Computed values

r2SCAN+rVV10 gives the etch step CH3F(g) → CH3 (on 1 As) + F (on 1 Ga) (CH3F breaking its C-F bond) on (110) face of In₀.₅Ga₀.₅As with no preadsorbed species (1.46 nm² slab model) (remark: the alloy is an ordered stand-in; charges from the smooth valence density) a q_Bader(TS) summed over the atoms from the gas of -0.26 e and a combined Bader charge of the atoms originally in the gas phase, with the products still adsorbed of -0.90 e.

r2SCAN+rVV10 predicts that the reaction O-H* + W(NtBu)2(NMe2)2 → O-W(NtBu)(NHtBu)(NMe2)2* (addition across a double bond) on α-cristobalite SiO2(101) with 4.9 single silanols per nm² (1.63 nm² cell) (remark: charges from the smooth valence density) has a Q_Bader (gas-derived atoms, adsorbed products) of 0.36 e.

r2SCAN+rVV10 predicts that the reaction Zn(C2H5)2(g) → ZnC2H5* + C2H5* (dissociative adsorption; ZnC2H5 goes to the As atom and C2H5 to the Al atom) at two bonded surface atoms (bare Al and bare As) on clean AlAs(110) (1.36 nm² cell) (remark: charges from the smooth valence density) has a Q_Bader (gas-derived atoms, adsorbed products) of -0.39 e.

r2SCAN+rVV10 predicts that the etch step (*N)2(*NH)SiH + H2O(g) → (*N)(*NH)SiH(OH) + *NH (H2O breaking the Si-N back bond (to *N)) on β-Si₃N₄(0001) with surface Si-H and NH densities of 6.0 and 6.0 nm⁻² (1.50 nm² slab model) (remark: charges from the smooth valence density) has a combined Bader charge of the atoms originally in the gas phase, with the products still adsorbed of -0.40 e.

r2SCAN+rVV10 predicts that the etch step *AlF + HF(g) → *AlF-F + H (on 1 N) (HF splitting its H-F bond) on AlN(0001), with three F for every four top Al atoms (at a site with one Al that starts bonded to F at 1.67, N at 1.91, N at 1.93 and N at 1.93 Å, 1.00 nm² cell) (remark: the polar slab has an unscreened field; charges from the smooth valence density) has a combined Bader charge of the atoms originally in the gas phase, with the products still adsorbed of -0.45 e.

r2SCAN+rVV10 gives the etch step *GaF + HF(g) → *GaF-F + H (on 1 N) (HF splitting its H-F bond) on GaN(10-10) surface with one terminal Ga-F bond per top-layer Ga and one terminal N-H bond per top-layer N (0.99 nm² slab model) (remark: charges from the smooth valence density) a combined Bader charge of the atoms originally in the gas phase, with the products still adsorbed of -0.33 e.

r2SCAN+rVV10 gives the reaction Zr(NMe2)4 → Zr(NMe2)3* + NMe2* (dissociative adsorption) on monoclinic ZrO₂(-111), bare (lateral cell size 1.33 nm²) (remark: other bonds change too; the saddle covers only a later part of the step; charges from the smooth valence density) a total atomic charge from Bader analysis of the atoms that came from the gas, at the TS of 0.05 e.